Computed values

Task: estimate the GGA-PBE result for the (100) surface of In3NAs2 in Imm2 (8.1 Å film).
Answer: electron affinity (EA) 4.2 eV

Q: What does HSE give for a 2D sheet of PtS2 in P-3m1, trigonal (number of layers: 2)?
A: The ionisation energy is 6.1 eV.

Q: What does GGA-PBEsol give for MoW2O9 in P-3m1, trigonal?
A: The formation energy from the elements is -2.1 eV/atom.

Task: estimate the DFT-LDA result for Ti2CN in P4/mmm, tetragonal.
Answer: density of states within about 0.2 eV of the Fermi energy 0.318 states/eV per atom and mean Fermi speed 5.922 10⁵ m/s

Q: What does DFT-LDA give for the (10-10) facet of hexagonal close-packed Zn (d_slab = 11.3 Å) (remark: doubtful: it includes the strain energy of another functional's geometry)?
A: The surface energy γ is 1.5 J m⁻².
Measurements on Zn (P63/mmc) find a mean surface energy of 0.83 J/m² (solid at melting point).

Q: What does DFT-LDA give for a film, in (110) orientation, of ScRu (about 9 Å thick, with zirconium in place of the outermost scandium) (remark: doubtful: the average over energy may be far from the value at the Fermi level itself, and can even change the other way)?
A: The density of states within about 0.2 eV of the Fermi energy is 1.006 states/eV per atom.

Q: What does GGA-PBEsol give for Mg2ZnCd3O6 in Cm, monoclinic?
A: The electron effective mass m* is 0.17 m₀.

Task: estimate the GGA-PBEsol result for the (100) facet of Ti2Ni2In in P42/mnm, tetragonal (d_slab = 10.3 Å).
Answer: calculated band gap 0.0 eV

Task: estimate the r²SCAN result for the (010) facet of HfZrTiN3 in Imm2, orthorhombic (d_slab = 9.0 Å).
Answer: work function Φ 2.2 eV

Q: What does GGA-PBE give for a neutral Bi vacancy defect (VBi) in Ni3InBi in P-6m2, hexagonal (30-atom supercell)?
A: The mean outward relaxation of the nearest neighbours around the defect is -1.093 Å and the largest displacement magnitude among host-lattice atoms is 1.093 Å.

Task: estimate the r2SCAN+rVV10 result for the (100) facet of ZrTi5N6 in C2/m, monoclinic (d_slab = 6.4 Å).
Answer: surface energy γ 2.0 J m⁻²

Q: What does DFT-LDA give for the (110) facet of chalcopyrite CuInSe2 in I-42d, tetragonal (d_slab = 8.2 Å)?
A: The surface energy γ is 0.5 J m⁻².

Q: What does r²SCAN give for TiW3C2N2 in P3m1, trigonal?
A: The density of states within about 0.4 eV of the Fermi energy is 0.302 states/eV per atom.

Task: estimate the GGA-PBE result for a film, in (111) orientation, of AuGa2 (about 14 Å thick, with indium in place of the outermost gallium).
Answer: work function Φ 3.9 eV

Task: estimate the HSE06@PBE result for the (100) facet of Mg4ZnS5 in C2/m, monoclinic (d_slab = 15.9 Å).
Answer: electron affinity (EA) 3.4 eV

Q: What does SevenNet-l3i5 (machine-learned potential) give for Zn incorporated on the Al sublattice (ZnAl) in GaAlInP3 in P3m1, trigonal (sublattice concentration 1/4)?
A: The substitution energy E_sub is 0.9 eV.

Q: What does PBE+D3 give for Ga2AlP2As in P3m1?
A: The calculated width of the largest electronic gap close to E_F is 1.316 eV and the calculated HOMO-LUMO energy gap ΔE_HL is 1.316 eV.

Task: estimate the GGA-PBE result for the (010) facet of VWSi4 in Cmmm, orthorhombic (d_slab = 15.6 Å).
Answer: density of states within about 0.2 eV of the Fermi energy 0.530 states/eV per atom

Q: What does DFT-LDA give for the (11-20) facet of InBP2 in R3m, rhombohedral (d_slab = 3.6 Å)?
A: The ionisation energy is 5.6 eV.

Task: estimate the GGA-PBE result for a sheet of NbWS4 in Pmmn (1 layer).
Answer: density of states within about 0.2 eV of the Fermi energy 0.451 states/eV per atom

Task: estimate the GGA-PBEsol result for InGaN2 in P3m1, trigonal.
Answer: unit-cell edge length a 3.354 Å, c 5.499 Å, D_calc 6.590 g/cm³, ⟨d_NN⟩ 1.993 Å and average bond length from Ga to its 4 closest atoms 1.998 Å

Task: estimate the r²SCAN result for the (101) facet of LaRu2P2 in I4/mmm, tetragonal (d_slab = 11.3 Å) (remark: doubtful: it includes the strain energy of another functional's geometry).
Answer: surface energy γ 1.6 J m⁻²

Q: What does rVV10 give for MgSn5O6 in Pmm2, orthorhombic?
A: The minimum optical phonon frequency ω_min at the Γ point (imaginary modes negative) is 48.37 cm-1.

Q: What does SevenNet-0 (machine-learned potential) give for a neutral Ni vacancy defect (VNi) (site 1 of 2) in CoNi3Si8 in Cmmm, orthorhombic (24 atoms per supercell, pure elements as reference)?
A: The E_form is 2.0 eV.